Computed values

WC predicts that ScTe4 (P4/mcc, No. 124) (remark: doubtful) has a mean density of states in a window of roughly ±0.2 eV centred on EF of 0.350 states/eV per atom.
r²SCAN+SOC predicts that Hf2Nb2WC5 (R3m, No. 160) (+1.6% biaxial strain in the (0001) plane, other dimensions held) has a mean density of states in a window of roughly ±0.2 eV centred on EF of 0.265 states/eV per atom.
hybrid DFT (HSE06) gives Cr2MoCo5 (Cmmm, No. 65) a mean density of states in a window of roughly ±0.2 eV centred on EF of 0.588 states/eV per atom.
DFT (PBEsol) predicts that Sn2Pb7Si (Cm, No. 8) has a mean density of states in a window of roughly ±0.2 eV centred on EF of 0.227 states/eV per atom.
vdW-DF-cx predicts that ZrRhGa (P63/mmc, No. 194) has a mean density of states in a window of roughly ±0.2 eV centred on EF of 0.561 states/eV per atom and a ΔE relative to P-62m of 52.72 meV per atom.
optB86b-vdW predicts that Ru3Co4Sn2 (P-3m1, No. 164) (remark: not the ground state) has a mean density of states in a window of roughly ±0.2 eV centred on EF of 1.313 states/eV per atom, a spin polarization ratio near the Fermi energy of -18.29 % and a largest atomic spin magnetic moment of 1.263 Bohr magnetons.
hybrid DFT (HSE06) predicts that Ni3Co (P63/mmc, No. 194) (+2.4% biaxial strain in the (0001) plane, other dimensions held) (remark: doubtful: the cells may be in different spin or electronic states, so their differences needn't come from the stated change) has a mean density of states in a window of roughly ±0.2 eV centred on EF of 0.415 states/eV per atom, a spin polarization ratio near the Fermi energy of -53.28 % and a largest atomic spin magnetic moment of 2.141 Bohr magnetons. When unstrained Ni3Co (Fm-3m) is measured, the ordered moment is 1.9 μB (for Co, neutron diffraction).
DFT (PBEsol) predicts that YV2Ru3 (P4/mmm, No. 123) (at 9 GPa) has a mean density of states in a window of roughly ±0.2 eV centred on EF of 0.896 states/eV per atom.
rev-vdW-DF2 predicts that MoTiTe4 (P2/m) (on the lattice of HfTiTe4) has a mean density of states in a window of roughly ±0.2 eV centred on EF of 0.833 states/eV per atom, a spin polarization ratio near the Fermi energy of -3.93 % and a largest atomic spin magnetic moment of 0.395 Bohr magnetons.
MS-B86bl predicts that Lu2ZnNi2 (Immm, No. 71) (-4.5% uniaxial strain along [100]) has a mean density of states in a window of roughly ±0.2 eV centred on EF of 0.697 states/eV per atom.
DFT (r2SCAN) gives Ca2CoZnO6 (C2/m) (on the lattice of Ca2IrZnO6) a mean density of states in a window of roughly ±0.2 eV centred on EF of 0.443 states/eV per atom, a spin polarization ratio near the Fermi energy of -96.65 % and a largest atomic spin magnetic moment of 1.709 Bohr magnetons.
r²SCAN-L gives Ta5Au (C2/m, No. 12) a mean density of states in a window of roughly ±0.2 eV centred on EF of 0.797 states/eV per atom.